Simulation summary

r²SCAN+rVV10 run on α-cristobalite SiO2(101) with 4.9 single silanols per nm², S atom (in C2H7NSSb; bonded to H and Sb) of the adsorbed product of the step O-Sb(NMe2)2* + H2S → O-Sb(NMe2)(SH)* + HNMe2 (earlier: Sb(NMe2)3 binds at O-H and loses NMe2 as HNMe2), coverage 0.61 per nm² (remark: the product may have lower forms) finished: bond length S-H = 1.34 Å, bond length S-Sb = 2.44 Å, height above the adsorbate-free surface's top heavy atom = 2.5 Å
PBEsol ΔSCF on r²SCAN+rVV10 geometries run on pristine NiSi(010) in the Pnma setting with b as the smallest lattice parameter, Hf atom (in HfI2; bonded to 2 I, and to 3 Si and 3 Ni of the surface) of reacted HfI4 (split into HfI2 (on Ni and Si), I (on Ni) and I (on Si)), coverage 0.89 per nm² (remark: not checked against measurements; the thin slab distorts; the surface is metastable, as it has a lower form; other products may be lower; less sure for a transition metal in a compound) finished: core-level Hf 4f7/2 binding-energy shift (relative to Hf bonded to 4 I in gaseous HfI4, after adding the adsorbate-free surface's work function) = -3.39 eV
r2SCAN run on GaN (#216), in tension along [110], other stresses relaxed finished: shortest Ga-N distance (among the unstrained crystal's neighbours, at the highest stress) = 1.92 Å, longest Ga-N distance (among the unstrained crystal's neighbours, at the highest stress) = 2.18 Å
r2SCAN run on In-Ga-Zn oxide (amorphous, 10:1:1 metal atomic ratio), O atom (bonded to 4 In at 2.14 to 2.31 Å), defect-free, quenched sample 5 (remark: such values missed their lab check; a learned potential made the glass) finished: quadrupole coupling C_Q of ¹⁷O = 2.75 MHz, field-gradient asymmetry η = 0.89
r²SCAN on HSE06 geometries run on zinc-blende GaP (#216), vacancy–zinc complex (VP–ZnGa), charge +1, spin 1/2, about C3v symmetry, nucleus: Ga with 3 P at 2.32 Å, with the most spin, mean of 3 alike (remark: this charge is never the stable one; the isotropic part lacks core polarization; in a test radical the isotropic part was over 25% off the all-electron value) finished: isotropic ⁶⁹Ga hyperfine coupling a = 129 MHz, axial ⁶⁹Ga hyperfine coupling b (A∥ = a + 2b) = 37.8 MHz
DD-r²SCAN run on baddeleyite (ZrO₂), lanthanum-on-zirconium substitution (LaZr), net spin 1 μB at charge 0 and 0 μB at charge -1 (remark: the same atoms are lower as another defect; such values missed their lab check) finished: vertical emission energy if radiative (electron capture at charge 0) = 3.25 eV
HSE06+rVV10 on r²SCAN+rVV10 geometries run on one zinc atom on an unsupported 1T-phase PtS₂ monolayer with one sulfur vacancy on the upper side, where it lands from above, in a periodic sheet of 47 atoms finished: highest filled level relative to the vacuum (on the atom's side) = -6.15 eV, lowest empty level relative to the vacuum (on the atom's side) = -4.93 eV
PBE0-D3(BJ)/SMD//B3LYP-D4 run on cleavage of the B-N bond of the cluster B(NH₂)(OH)-NHB(NH₂)₂ (BN model) by water with H₃PO₄ participating, in aqueous media, 3 further explicit waters, etchant at 1 mol/L, associative path (remark: this method missed its lab check) finished: Gibbs energy of the reactant complex relative to the separated reactants (25 °C) = 2.5 kJ/mol, Gibbs energy of the first intermediate relative to the separated reactants (adduct, 25 °C) = -9.2 kJ/mol, Gibbs energy of the second intermediate relative to the separated reactants (adduct, 25 °C) = -23.4 kJ/mol, Gibbs energy of the third transition state relative to the separated reactants (H transfer, 25 °C) = -11.1 kJ/mol, Gibbs energy of the third intermediate relative to the separated reactants (adduct, 25 °C) = -37.5 kJ/mol, Gibbs energy of the fourth transition state relative to the separated reactants (B-N breaks, 25 °C) = -5.3 kJ/mol
r2SCAN run on amorphous Ga2O3, O atom (bonded to 3 Ga at 1.87 to 1.97 Å), defect-free, quenched sample 5 (remark: such values missed their lab check; a learned potential made the glass) finished: quadrupole coupling C_Q of ¹⁷O = 5.16 MHz, field-gradient asymmetry η = 0.57
r2SCAN run on O-vacancy–H complex near the interface of non-crystalline Al₂O₃ on ZnO(11-20), 0.5 Å into the ZnO from interface 1 (remark: one site in one model; the passivant doesn't stay bonded at the defect; its depth differs with its charge; not checked against measurements) finished: binding energy (positive if bound) relative to a free H atom (Fermi level at the VBM of ZnO) = 4.27 eV, binding energy (positive if bound) relative to a free H atom (Fermi level at mid-gap of ZnO) = 3.65 eV
HSE06//r²SCAN+rVV10 run on restructured a-Al₂O₃ with OH groups after adsorption of 0.9 HCl molecules per nm², removal of one surface atom as H2O(g), 1.11 nm² cell (remark: not checked against measurements; a rebuilt layer, which a real surface needn't reach; an upper bound; one patch of a glass that a learned potential made) finished: removal energy (at the easiest site found, with any ligands taken from the surface) = 0.94 eV
HSE06 run on h-BN, nitrogen–aluminum complex (NB–AlB), at the measured lattice, charge -1, spin 1/2, about C1 symmetry, nucleus: B with 3 N at 1.48 to 1.50 Å, with the most spin (remark: this charge is never the stable one; a lower, rearranged state exists) finished: quadrupole coupling eQVzz/h of ¹¹B = 1.51 MHz, field-gradient asymmetry η = 0.21, net spin on the atom (in its Voronoi cell) = 0.320 electrons, net s spin on the atom (in its PAW sphere) = 0.014 electrons, net p spin on the atom (in its PAW sphere) = 0.133 electrons